[ωB97M-V//ωB97X-D3(BJ)] the product complex of the gas-phase reaction Al(CH3CH(CH3)O)(CH3)2 + SiF(OSiH3)3 → Al(CH3CH(CH3)O)(CH3)F + Si(CH3)(OSiH3)3, singlet; second reactant: a molecular model of a fluoride; surface modeled: silica (remark: not checked against measurements): H(298 K) − ΣH(free reactants, 298 K) = -157.0 kJ mol⁻¹
[ωB97M-V//ωB97X-D3(BJ)] pre-reaction complex of the gas-phase ligand exchange RuOF4 + SiH2Cl2 → RuOClF3 + SiH2ClF, singlet (remark: not checked against measurements): H(298 K) − ΣH(free reactants, 298 K) = -12.6 kJ mol⁻¹
[PW6B95-D3(BJ)//ωB97X-D3(BJ)] product complex of the gas-phase ligand exchange Ru(acac)2(CO)2 + Al(CH3)2Cl → Ru(acac)Cl(CO)2 + Al(acac)(CH3)2, singlet; acac: acetylacetonate (remark: not checked against measurements): H(298 K) − ΣH(free reactants, 298 K) = -116.4 kJ mol⁻¹
[r2SCAN-D4//ωB97X-D3(BJ)] an intermediate of the gas-phase ligand exchange NbI5 + BCl3 → NbClI4 + BCl2I, singlet, with both the old and the new bonds (remark: not checked against measurements): H(298 K) − ΣH(free reactants, 298 K) = 17.5 kJ mol⁻¹
[PBE0-D3(BJ)//ωB97X-D3(BJ)] reactant complex of the gas-phase abstraction Ru(cymene)(tmm) + CH3 → Ru(cyclo[C(CH(CH3)2)CHCHC(CH2)CHCH])(tmm) + CH4, doublet; cymene: p-cymene, tmm: trimethylenemethane (remark: not checked against measurements): H(298 K) − ΣH(free reactants, 298 K) = -4.8 kJ mol⁻¹
[ωB97M-V//ωB97X-D3(BJ)] reactant complex of the gas-phase reaction Hf(MeCp)2(CH3)2 + SiF(OH)(OSiH3)2 → Hf(OSiF(OSiH3)2)(MeCp)(CH3)2 + MeCpH, singlet; second reactant: a molecular model of a silanol beside a fluoride; surface modeled: silica; MeCpH: 1-methylcyclopentadiene (remark: not checked against measurements): H(298 K) − ΣH(free reactants, 298 K) = -34.3 kJ mol⁻¹
[PBE0-D3(BJ)//ωB97X-D3(BJ)] pre-reaction complex of the gas-phase ligand exchange GaF3 + SiH2I2 → GaF2I + SiH2FI, singlet (remark: not checked against measurements): H(298 K) − ΣH(free reactants, 298 K) = -61.6 kJ mol⁻¹
[ωB97M-V//ωB97X-D3(BJ)] pre-reaction complex of the gas-phase ligand exchange MoO(CH3)Cl3 + Al(CH3)3 → MoO(CH3)2Cl2 + Al(CH3)2Cl, singlet (remark: not checked against measurements): H(298 K) − ΣH(free reactants, 298 K) = -33.6 kJ mol⁻¹
[PW6B95-D3(BJ)//ωB97X-D3(BJ)] reactant complex of the gas-phase protolysis Co(tmeda)Cl2 + CH3CH(CH3)OH → Co(CH3CH(CH3)O)(tmeda)Cl + HCl, quartet; tmeda: tetramethylethylenediamine (remark: not checked against measurements): H(298 K) − ΣH(free reactants, 298 K) = -52.7 kJ mol⁻¹
[PBE0-D3(BJ)//ωB97X-D3(BJ)] reactant complex of the gas-phase reaction MoO2(acac)2 + cyclo[NHSiH2NHSiH2] → MoO(cyclo[NSiH2NHSiH2])(acac)2(OH), singlet; second reactant: a molecular model of a silazane ring of two Si; surface modeled: silicon nitride; acac: acetylacetonate (remark: not checked against measurements; a structure keeps a stray imaginary mode): H(298 K) − ΣH(free reactants, 298 K) = -34.8 kJ mol⁻¹
[PBE0-D3(BJ)//ωB97X-D3(BJ)] product complex (PC) for the ligand exchange PtF6(g) + SiH2Cl2(g) → PtHF5(g) + SiHCl2F(g), triplet (remark: not checked against measurements; strong spin-orbit coupling is left out): H(298 K) − ΣH(free reactants, 298 K) = -224.8 kJ mol⁻¹
[PW6B95-D3(BJ)//ωB97X-D3(BJ)] intermediate of the gas-phase protolysis Pt(CH3)3Cp + HBr → Pt(CH3)2CpBr + CH4, singlet, whose only reacting bonds are the old Pt-C and the new H-C (remark: not checked against measurements): H(298 K) − ΣH(free reactants, 298 K) = 93.6 kJ mol⁻¹